Formula  System  Theory  Remark  Quadrupole coupling C_Q of ²H [MHz]  Field-gradient asymmetry η
amorphous Ga-Zn-O with Ga:Zn = 1:2  H atom (neighbours Ga at 1.66 Å (which has 3 O), Zn at 1.76 Å (3 O); nearest O at 2.64 and 2.77 Å) at an O vacancy holding one H (charge +1; as H on metal; the missing O was bonded to 1 Ga and 2 Zn; nearest metals Ga at 1.7 Å, Zn at 1.9 Å, Zn at 3.3 Å, Zn at 3.3 Å and Ga at 3.3 Å)  HSE06 on r²SCAN geometries  such values missed their lab check, which had only other elements; a learned potential made the glass  0.083  0.12
amorphous InGaZnO_x (In/Ga/Zn molar ratio 1/2/1)  H atom (of a hydroxyl; nearest O at 1.003 and 1.59 Å; its O has Ga at 1.99 Å (which has 5 O), Zn at 2.25 Å (4 O), In at 2.28 Å (6 O)) at interstitial H (charge +1; as a hydroxyl; nearest metals Zn at 2.3 Å, In at 2.4 Å, Ga at 2.6 Å, In at 2.6 Å and Ga at 2.8 Å)  HSE06 on r²SCAN geometries  such values missed their lab check, which had only other elements; a learned potential made the glass  0.181  0.04
amorphous In2O3  H atom (of a hydroxyl; nearest O at 0.988 and 1.75 Å; its O has In at 2.21 Å (which has 5 O), In at 2.30 Å (5 O), In at 2.37 Å (6 O)) at interstitial H (charge -1; as a hydroxyl; nearest metals In at 2.3 Å, In at 2.6 Å, In at 2.7 Å, In at 2.9 Å and In at 3.0 Å)  LAK on r²SCAN geometries  such values missed their lab check, which had only other elements; a learned potential made the glass; metals trap two of the electrons, and in HSE06 such forms are almost never as stable as charge +1; includes a lasting rearrangement of the glass  0.217  0.08
amorphous In-Zn-O with In:Zn = 1:1  H atom (of a hydroxyl; nearest O at 1.010 and 1.53 Å; its O has In at 2.07 Å (which has 5 O), In at 2.30 Å (6 O), In at 2.47 Å (6 O)) at interstitial H (charge +1; as a hydroxyl; nearest metals In at 2.6 Å, Zn at 2.6 Å, In at 2.6 Å, In at 2.7 Å and In at 3.2 Å)  DFT-r2SCAN  such values missed their lab check, which had only other elements; a learned potential made the glass  0.165  0.10
amorphous In-Ga-Zn oxide (In:Ga:Zn = 1:4:1)  H atom (neighbours Ga at 1.76 Å (which has 3 O), Ga at 1.77 Å (3 O); nearest O at 2.67 and 2.69 Å) at an O vacancy holding one H (charge +1; as H on metal; the missing O was bonded to 3 Ga; nearest metals Ga at 1.8 Å, Ga at 2.0 Å, Ga at 2.5 Å, Ga at 3.4 Å and In at 3.6 Å)  HSE06 on r²SCAN geometries  such values missed their lab check, which had only other elements; a learned potential made the glass  0.060  0.41
amorphous In-Ga-O with In:Ga = 1:2  H atom (neighbours Ga at 1.78 Å (which has 4 O), In at 1.95 Å (4 O); nearest O at 2.36 and 2.39 Å) at interstitial H (charge -1; as H on metal; nearest metals Ga at 1.8 Å, In at 2.0 Å, In at 2.7 Å, Ga at 3.2 Å and In at 3.4 Å)  LAK on r²SCAN geometries  such values missed their lab check, which had only other elements; a learned potential made the glass; usually not the lowest form at this charge  -0.037  0.89
amorphous InGaZnO_x (In/Ga/Zn molar ratio 3/2/1)  H atom (of a hydroxyl; nearest O at 0.969 and 2.27 Å; its O has Ga at 1.88 Å (which has 4 O), Zn at 2.07 Å (5 O)) at interstitial H (charge +1; as a hydroxyl; nearest metals Ga at 2.4 Å, Zn at 2.5 Å, Ga at 2.8 Å, Zn at 2.9 Å and Ga at 3.1 Å)  LAK on r²SCAN geometries  such values missed their lab check, which had only other elements; a learned potential made the glass  0.290  0.05
amorphous In-Ga-O with In:Ga = 2:1  H atom (neighbours Ga at 1.77 Å (which has 4 O), In at 1.88 Å (5 O); nearest O at 2.21 and 2.34 Å) at interstitial H (charge -1; as H on metal; nearest metals Ga at 1.8 Å, In at 1.9 Å, Ga at 2.5 Å, Ga at 2.9 Å and Ga at 3.1 Å)  DFT-r2SCAN  such values missed their lab check, which had only other elements; a learned potential made the glass; usually not the lowest form at this charge; the sign means little, as η is near 1  0.037  0.99
low-density non-crystalline InGaZnO4 (mass density 5.24 g/cm³)  H atom (neighbours Zn at 1.53 Å (which has 3 O), In at 2.39 Å (6 O); nearest O at 2.49 and 2.52 Å) at an O vacancy with one H 4.2 Å away (charge -1; as H on metal; the missing O was bonded to 2 In and 1 Zn; the metals nearest to the vacant site are In at 1.6 Å, In at 1.8 Å, Zn at 2.2 Å, Zn at 2.6 Å and In at 3.4 Å)  LAK on r²SCAN geometries  such values missed their lab check, which had only other elements; a learned potential made the glass; metals trap two of the electrons, and in HSE06 such forms are almost never as stable as charge +1  0.079  0.13
amorphous In-Ga-O with In:Ga = 3:1  H atom (of a hydroxyl; nearest O at 0.972 and 2.11 Å; its O has In at 2.25 Å (which has 6 O), In at 2.25 Å (6 O), In at 2.63 Å (6 O)) at interstitial H (charge +1; as a hydroxyl; nearest metals Ga at 2.5 Å, In at 2.5 Å, In at 2.6 Å, In at 2.6 Å and In at 3.1 Å)  LAK on r²SCAN geometries  such values missed their lab check, which had only other elements; a learned potential made the glass  0.273  0.06
a-Ga2O3  H atom (neighbours Ga at 1.66 Å (which has 3 O), Ga at 1.75 Å (3 O); nearest O at 2.68 and 2.69 Å; H at 2.26 Å) at an O vacancy holding two H (charge 0; as two H on metals; the missing O was bonded to 3 Ga; nearest metals Ga at 1.8 Å, Ga at 1.9 Å, Ga at 2.0 Å, Ga at 2.8 Å and Ga at 3.2 Å)  LAK on r²SCAN geometries  such values missed their lab check, which had only other elements; a learned potential made the glass  0.081  0.20